Task: estimate the SevenNet-l3i5 (machine-learned potential) result for the (001) face of VCr2O6 in P4_2/mnm, #136 (slab thickness = 17.1 Å).
Answer: surface energy γ 1.31 J m⁻²

Task: estimate the PBEsol result for the (001) face of monoclinic trinickel tetraselenide (slab thickness = 5.3 Å).
Answer: surface energy γ 0.84 J m⁻²

Q: What does PET-MAD-S 1.6 (machine-learned potential) give for the (100) face of PtCuAl4 in I422, #97 (slab thickness = 6.1 Å)?
A: The surface energy γ is 1.55 J m⁻².

Q: What does r2SCAN give for the (001) surface of NiAl2 in Immm (12.0 Å film) (remark: doubtful: it includes the strain energy of another functional's geometry)?
A: The surface energy γ is 1.80 J m⁻².